First-principles data

[SCAN+rVV10] TiPd2Co (space group P4/mmm): DOS near EF (about ±0.2 eV) = 0.389 states/eV per atom, Fermi velocity averaged over the Fermi surface = 2.849 10⁵ m/s, near-EF spin polarization = -85.96 %, maximum atom-resolved spin moment = 1.451 Bohr magnetons